Calculated properties

When NASICON-type NZP is calculated with r²SCAN+rVV10, the net magnetization is 0.0 μB/atom.

When A15 Ta3Ge is calculated with r²SCAN+rVV10, the net magnetization is 0.0 μB/atom.

When KNaNiO3 (C2/c, #15) (spin-unpolarized) is calculated with r²SCAN+U, the computed band gap is 0.5 eV.

We ran r²SCAN on Al6Si4Sb (R-3c, #167) and found that its energy width of the hyperbolic regime is 0.00 eV, its chroma √(a*² + b*²) is 1, its L* is 92, its CIE a* is 0.00, its b* (yellowness/blueness) is 1 and its lowest plasma energy ħω_p over all polarisations is 4.81 eV.

When TlPaO4 (P4/nbm, #125) is calculated with HSE06, the computed band gap is 3.3 eV.

When ZnGa2GeO6 (R3, #146) is calculated with a calculation of effective masses (r²SCAN on HSE06's structure, without spin-orbit coupling), the minimum eigenvalue of the hole effective-mass tensor is 2.73 m0, the largest principal effective mass of holes is 4.55 m0, the splitting between the top two valence bands at the VBM is 0.12 eV, the minimum interband spacing to the next-higher band over near-edge electron states is 3.84 eV, the minimum energy spacing between the highest and second-highest valence bands near the band edge is 0.00 eV and the energy separation between the CBM and the opposite-spin conduction band edge is 0.00 eV.

We ran r²SCAN on SrPo2Te2 (P4/nmm, #129) (spin-unpolarized) and found that its D_calc is 6.86 g/cm^3, its cohesive energy is 2.91 eV atom⁻¹ and its total DOS at the Fermi energy is 0.232 per eV per atom.

When Na3NbSe4 (Pmn21, #31) is calculated with r²SCAN+rVV10, the net magnetization is 0.0 μB/atom.

We ran r²SCAN on CaMgZr2N4 (R3m, #160) and found that its electronic contribution to the dielectric constant from r2SCAN is 7.55.

When Heusler YPd2Bi (compare: mixture) is calculated with PBEsol against the same mixture, the E(compound) − E(competing-phase mixture) in PBEsol is 78 meV per atom.

When BaAg2Cu2S3 (Cmcm, #63) is calculated with r²SCAN, the D_calc is 5.99 g/cm^3, the energy relative to the most stable decomposition products is 27 meV per atom and the cohesive energy is 3.80 eV atom⁻¹.

When CsLi2Cl3 (Cmcm, #63) (gap: G0W0) is calculated with the Bethe-Salpeter equation (on r²SCAN's bands, from G0W0's gap), the computed optical gap (first bright exciton, based on the G₀W₀ band gap) is 7.87 eV.

We ran linear response in r²SCAN on InTaS2 (P-6m2, #187) and found that its λ is 0.56.

We ran r²SCAN on RaPd2Ge (Pmmn) and found that its D_calc is 8.66 g/cm^3, its energy relative to the most stable decomposition products is 1 meV per atom, its cohesive energy is 4.04 eV atom⁻¹ and its total DOS at the Fermi energy is 0.40 per eV per atom.

When RbNbWO6 (P212121, #19) is calculated with r²SCAN, of the electrons alone, at long wavelengths, the n is 1.724 and the optical anisotropy Δn is 0.048.

We ran phonons alone in PBEsol, at 300 K on YInAl2 (P4/mmm, #123) and found that its electron mean free path λ (300 K) is 13.5 nm.